gaseous Ni(C2H4), name: (ethylene)nickel
functional: ωB97M-V//ωB97X-D3(BJ)
remark: more diffuse functions might bind the anion more
Ni-centred 4s character of the orbital holding the additional electron in the structurally relaxed anion: 48 %
Ni-centred 3d character of the orbital holding the additional electron in the structurally relaxed anion: 6 %
C-centred 2p character of the orbital holding the additional electron in the structurally relaxed anion: 4 %
fraction of the relaxed anion's excess-electron orbital outside the occupied free-atom shells: 39 %
excess-electron orbital RMS radius (optimised anion): 2.9 Å

gaseous NiO, name: nickel monoxide
functional: ωB97M-V//ωB97X-D3(BJ)
remark: a ground state's spin is unsure
Ni-centred 4s character of the orbital holding the additional electron in the structurally relaxed anion: 59 %
O-centred 2p character of the orbital holding the additional electron in the structurally relaxed anion: 9 %
Ni-centred 3d character of the orbital holding the additional electron in the structurally relaxed anion: 4 %
fraction of the relaxed anion's excess-electron orbital outside the occupied free-atom shells: 25 %
excess-electron orbital RMS radius (optimised anion): 2.0 Å

gaseous NiBr, name: nickel monobromide
functional: ωB97M-V//ωB97X-D3(BJ)
remark: a ground state's spin is unsure
Ni-centred 4s character of the orbital holding the additional electron in the structurally relaxed anion: 69 %
Br-centred 4p character of the orbital holding the additional electron in the structurally relaxed anion: 12 %
fraction of the relaxed anion's excess-electron orbital outside the occupied free-atom shells: 15 %
excess-electron orbital RMS radius (optimised anion): 2.2 Å